DFT results

According to rev-vdW-DF2, the NiSi(111) slab with one Br atom substituted at the Si site 4.9 Å below its Ni/Si-terminated surface (c > a > b cell setting) (remark: this method missed its lab check on pure metals) has a substitution energy ΔE_sub (Br source: HBr gas minus 0.5 H2, Si sink: solid Si) of 3.02 eV.
At the BEEF-vdW on rescaled rev-vdW-DF2 geometries level, Ti-doped Pt(111) (one substitutional Ti in the topmost layer) (remark: the same calculation in rev-vdW-DF2 missed its lab check on pure metals) shows an E_sub (Ti replacing Pt, solid Ti and Pt as references) of -2.93 eV and an energy of segregation from the corresponding site 4.6 Å deep to this site (negative if favorable) of 0.89 eV.
At the BEEF-vdW on rescaled rev-vdW-DF2 geometries level, Ag-doped Ru(10-10) (one substitutional Ag in the topmost layer) (remark: the same calculation in rev-vdW-DF2 missed its lab check on pure metals) shows an E_sub (Ag replacing Ru, solid Ag and Ru as references) of 0.06 eV and an energy of segregation from the corresponding site 4.6 Å deep to this site (negative if favorable) of -1.76 eV.
At the RPBE on rescaled rev-vdW-DF2 geometries level, stepped Mo(321) with one Mo atom at a depth of 0.7 Å replaced by Ni (remark: the same calculation in rev-vdW-DF2 missed its lab check on pure metals) shows a substitutional defect formation energy E_f (μ_Ni from ferromagnetic bulk Ni, μ_Mo from bulk Mo) of 0.02 eV and an energy of segregation from the corresponding site 4.0 Å deep to this site (negative if favorable) of -0.79 eV.
According to RPBE on rescaled rev-vdW-DF2 geometries, Hf-doped Cu(100) (one substitutional dopant, site 1.8 Å below the surface) (remark: the same calculation in rev-vdW-DF2 missed its lab check on pure metals) has an E_sub (Hf replacing Cu, solid Hf and Cu as references) of 0.03 eV and an energy of segregation from the corresponding site 5.4 Å deep to this site (negative if favorable) of -0.11 eV.
According to BEEF-vdW on rescaled rev-vdW-DF2 geometries, stepped Rh(211) with one top-plane Rh atom replaced by O (O moves off-site on relaxation) (remark: the same calculation in rev-vdW-DF2 missed its lab check on pure metals) has a substitution energy ΔE_sub (O reservoir: H2O gas minus H2, Rh reservoir: solid Rh) of 0.67 eV and an energy of segregation from the corresponding site 4.5 Å deep to this site (negative if favorable) of -2.94 eV.
At the r2SCAN+rVV10 on rescaled rev-vdW-DF2 geometries level, the As_Ni defect 0.7 Å beneath the Si-terminated (111) surface of NiSi2 (As moves off-site on relaxation) (remark: the same calculation in rev-vdW-DF2 missed its lab check on pure metals) shows an E_f(As_Ni) vs. AsH3(g) − 3/2 H2(g) and FM solid Ni of 0.66 eV and an energy of segregation from the corresponding site 3.8 Å deep to this site (negative if favorable) of -3.59 eV.
At the BEEF-vdW on rescaled rev-vdW-DF2 geometries level, the Si-terminated tetragonal WSi2(112) surface with one Si atom at 2.5 Å depth replaced by Ga (remark: the same calculation in rev-vdW-DF2 missed its lab check on pure metals) shows a ΔE_sub (Ga from GaH3(g) − 3/2 H2(g), Si to Si(s)) of -0.54 eV and an energy of segregation from the corresponding site 4.4 Å deep to this site (negative if favorable) of 0.08 eV.
At the r2SCAN+rVV10 on rescaled rev-vdW-DF2 geometries level, I substituting for one Si atom in the outermost atomic layer of Si-terminated IrSi(011) (c > a > b cell setting) (remark: the same calculation in rev-vdW-DF2 missed its lab check on pure metals) shows a substitution energy ΔE_sub (I source: HI gas minus 0.5 H2, Si sink: solid Si) of 0.09 eV.
At the BEEF-vdW on rescaled rev-vdW-DF2 geometries level, MoSi2(112) (tetragonal, Si termination) with B on one top-plane Si site (B moves off-site on relaxation) (remark: the same calculation in rev-vdW-DF2 missed its lab check on pure metals) shows a ΔE_sub (B from BH3(g) − 3/2 H2(g), Si to Si(s)) of -0.37 eV and an energy of segregation from the corresponding site 4.4 Å deep to this site (negative if favorable) of -1.30 eV.
According to BEEF-vdW on rescaled rev-vdW-DF2 geometries, N in place of one Si atom 5.1 Å below the Si-terminated PtSi(011) surface (axes b < a < c, N relaxes off the site) (remark: the same calculation in rev-vdW-DF2 missed its lab check on pure metals; a whole plane shifted sideways, so it may depend on the slab's size) has a ΔE_sub (N from NH3(g) − 3/2 H2(g), Si to Si(s)) of 3.14 eV.
According to BEEF-vdW on rescaled rev-vdW-DF2 geometries, In-doped Al(111) (one substitutional dopant, site 4.7 Å below the surface) (remark: the same calculation in rev-vdW-DF2 missed its lab check on pure metals) has a ΔE_sub (In from InH3(g) − 3/2 H2(g), Al to Al(s)) of -1.10 eV.